Calculated properties

When the surface reaction N2H4(ads) → 2 NH2(ads) on Rh(211) with 1.7 preadsorbed acetylacetonate ligands per nm² (1.78 nm² cell, acac: acetylacetonate) is calculated with rev-vdW-DF2 (remark: not checked against measurements), the reaction energy at infinite separation of the adsorbed species is -1.89 eV.
We ran rev-vdW-DF2 on the step in which adsorbed CH2CHCH2 and adsorbed O react to give adsorbed CH2CHCH and adsorbed OH on Ir(100) (remark: not checked against measurements) and found that its reaction energy at infinite separation of the adsorbed species is -0.39 eV.
We ran optB88-vdW//rev-vdW-DF2 on the reaction HCOOH* → CHOH* + O* on Ru(10-15) precovered with 1.8 acac per nm² (1.69 nm² cell, acac: acetylacetonate) (remark: not checked against measurements) and found that its reaction energy at infinite separation of the adsorbed species is -0.62 eV.
We ran rev-vdW-DF2 on the reaction Co(acac)2* + H* → Co(acac)* + Hacac* on Co/Si-terminated CoSi2(110) (Hacac: acetylacetone (enol), acac: acetylacetonate) (remark: this method puts whole depositions too far uphill) and found that its reaction energy at infinite separation of the adsorbed species is -1.21 eV.
When Al(CH3)2* + RuCl2(CO)3* -> Al(CH3)2Cl* + RuCl(CO)3* on Al/Ru-terminated RuAl (110) is calculated with r²SCAN+rVV10//rev-vdW-DF2 (remark: this method puts whole depositions too far uphill; the slab's lower magnetic state isn't used), the reaction energy at infinite separation of the adsorbed species is -0.76 eV.
When the reaction Zr(CH3CH(CH2)CH3)F3* → Zr(CH3C(CH2)CH3)F3* + H* on Al-terminated D023-ZrAl3(110) is calculated with r²SCAN+rVV10//rev-vdW-DF2 (remark: this method puts whole depositions too far uphill), the reaction energy at infinite separation of the adsorbed species is 0.10 eV.
We ran RPBE//rev-vdW-DF2 on Mo(CO)2* dissociation into Mo(CO)* and CO* on C-precovered Mo(110) (11.6 C/nm²) (in-plane cell area 1.12 nm²) (remark: this method puts whole depositions too far uphill; the surface itself rearranges; the layer rearranges into a lower form than its reference; the layer has a lower arrangement that the search missed; the search may have missed a lower arrangement of the layer; may include a further rebuilding of the surface) and found that its reaction energy at infinite separation of the adsorbed species is 0.29 eV.